[GGA-PBEsol] rhombohedral NbTiC2 (R-3m), neutral vacant Nb site, 28-atom host supercell: mean outward relaxation of the nearest neighbours around the defect = 0.051 angstrom, maximum displacement of a host atom from its unrelaxed position = 0.063 angstrom
[GGA-PBEsol] orthorhombic ordered Ge0.125Si0.875 (Amm2), neutral vacant Si site (site 1 of 5), 32-atom host supercell: mean outward relaxation of the nearest neighbours around the defect = -0.572 angstrom, maximum displacement of a host atom from its unrelaxed position = 2.048 angstrom
[PBE+D3(BJ)] NbWS2Se2 (P-6m2), neutral W-on-Nb antisite, 24-atom cell: mean outward relaxation of the nearest neighbours around the defect = -0.037 angstrom, maximum displacement of a host atom from its unrelaxed position = 0.068 angstrom
[PBE+D3(BJ)] trigonal ordered GaSe0.75S0.25 (P3m1), neutral vacant S site, 32-atom host supercell: mean outward relaxation of the nearest neighbours around the defect = -0.150 angstrom, maximum displacement of a host atom from its unrelaxed position = 0.150 angstrom
[GGA-PBE] RhCuAl4 (I422), neutral Rh vacancy, 24-atom cell: mean outward relaxation of the nearest neighbours around the defect = -0.051 angstrom, maximum displacement of a host atom from its unrelaxed position = 0.138 angstrom
[GGA-PBE] orthorhombic TiHfN (Pmn21), neutral Hf-on-Ti antisite, 24-atom host supercell: mean outward relaxation of the nearest neighbours around the defect = 0.062 angstrom, maximum displacement of a host atom from its unrelaxed position = 0.077 angstrom
[GGA-PBEsol] tetragonal ordered TiW0.5Mo0.5Al6 (I4/mmm), neutral Al-on-Ti antisite, 32-atom host supercell: mean outward relaxation of the nearest neighbours around the defect = 0.028 angstrom, maximum displacement of a host atom from its unrelaxed position = 0.036 angstrom
[GGA-PBE] scheelite-type BaWO4 (I41/a), neutral Ba vacancy, 24-atom cell: mean outward relaxation of the nearest neighbours around the defect = 0.216 angstrom, maximum displacement of a host atom from its unrelaxed position = 0.740 angstrom
[GGA-PBE] cubic AlPdLi2 (F-43m), neutral vacant Pd site, 32-atom host supercell: mean outward relaxation of the nearest neighbours around the defect = -0.039 angstrom, maximum displacement of a host atom from its unrelaxed position = 0.188 angstrom
[GGA-PBE] trigonal Zn2CdO3 (P3m1), neutral vacant O site (next to 4 Zn), 24-atom host supercell: mean outward relaxation of the nearest neighbours around the defect = -0.100 angstrom, maximum displacement of a host atom from its unrelaxed position = 0.286 angstrom
[GGA-PBEsol] HfSnO4 (Cmmm), neutral Sn-on-Hf antisite, under -0.75% of biaxial strain in the (001) plane ({001} on the underlying tetragonal axes), 24-atom cell: mean outward relaxation of the nearest neighbours around the defect = 0.004 angstrom, maximum displacement of a host atom from its unrelaxed position = 0.011 angstrom
[GGA-PBEsol] hexagonal ordered Ta0.2Nb0.8N (P-6m2), neutral Nb-on-Ta antisite, 40-atom host supercell: mean outward relaxation of the nearest neighbours around the defect = 0.011 angstrom, maximum displacement of a host atom from its unrelaxed position = 0.012 angstrom